Calculated properties

| Compound | Space group | Method | Result |
|---|---|---|---|
| intermetallic Y3Pd2 | R-3 | DFT (r2SCAN) | average volume per atom 24.5 Å³ per atom |
| intermetallic Ag4Zn3(105) surface | I4/mmm | DFT (r2SCAN) | E_surf 0.98 J m-2 |